Crystal & Case & Functional & Remark & Σq_IAO(outer H2O) [e] \\
\hline
[Ru(C3H2O4)3]³⁻ trianion in the aqueous phase & octahedral, doublet, ligand bound by 6 carboxyl O; ligand, in any protonation state: malonate & ωB97M-V/SMD//B3LYP-D4 with 12 explicit outer waters & - & -0.77 \\
[WO(H2PO4)(OH)2(H2O)2] in aqueous solution & octahedral, doublet, ligand bound by 1 phosphoryl O, protonated at phosphoryl O ×2; ligand, in any protonation state: phosphate & ωB97M-V/SMD//B3LYP-D4 with 12 explicit outer waters & a structure keeps a stray imaginary mode & 0.27 \\
aqueous [Ge(C2H4O2)(OH)(H2O)]⁺ & trigonal pyramidal, singlet, ligand bound by 1 carboxyl O, protonated at carboxyl O; ligand, in any protonation state: acetate & ωB97M-V/SMD//B3LYP-D4 with 12 explicit outer waters & a species may have a lower form & 0.29 \\
aqueous species Ta(C4H3O6)(OH)4²⁻ & octahedral, singlet, ligand bound by 1 alcohol O and 1 carboxyl O, protonated at alcohol O; ligand, in any protonation state: L-tartrate & ωB97M-V/SMD//B3LYP-D4 with 12 explicit outer waters & - & -0.44 \\
[GeF2(H2O)] in aqueous solution & trigonal pyramidal, singlet & ωB97M-V/SMD//B3LYP-D4 with 12 explicit outer waters & - & 0.11 \\
aqueous species CeF5(OH)²⁻ & octahedral, singlet & ωB97M-V/SMD//B3LYP-D4 with 12 explicit outer waters & - & -0.50 \\
aqueous [Sc(NO3)(OH)(H2O)4]⁺ & pentagonal bipyramidal, singlet, ligand bound by 2 O; ligand, in any protonation state: nitrate & ωB97M-V/SMD//B3LYP-D4 with 12 explicit outer waters & - & 0.31 \\
[Au(NH2OH)(OH)] in aqueous solution & linear, singlet, ligand bound by 1 amine N, protonated at O on N; ligand, in any protonation state: hydroxylamine & ωB97M-V/SMD//B3LYP-D4 with 12 explicit outer waters & - & -0.04 \\
[Hf(C2H3O2)(OH)2(H2O)4]⁺ in aqueous solution & dodecahedral, singlet, ligand bound by 2 carboxyl O; ligand, in any protonation state: acetate & ωB97M-V/SMD//B3LYP-D4 with 12 explicit outer waters & - & 0.22 \\
Y(C2H7O7P2)(H2O)6²⁺ (aq) & square antiprismatic, singlet, ligand bound by 2 phosphoryl O, protonated at alcohol O and phosphoryl O ×3; ligand, in any protonation state: 1-hydroxyethane-1,1-diphosphonate & ωB97M-V/SMD//B3LYP-D4 with 12 explicit outer waters & - & 0.67 \\
aqueous [Ag(C2H3N3)2]⁺ & linear, singlet, ligand bound by 2 ring N, protonated at ring N ×2; ligand, in any protonation state: 1,2,4-triazole & ωB97M-V/SMD//B3LYP-D4 with 12 explicit outer waters & - & 0.03 \\